First-principles data

DFT-LDA run on Cu2C4N2H4IBr [P1, triclinic] (remark: doubtful: it includes the strain energy of another functional's geometry) finished: energy of mixing from CuC2NH2Br and CuC2NH2I in the P-1 structure = 3.876 meV/atom